Simulation summary

With r²SCAN+D3(BJ), we obtain for C7H8N4S (space group P21) (remark: doubtful: the cell isn't fully relaxed) a directionally averaged hole effective mass (harmonic mean) of 3.582 m₀.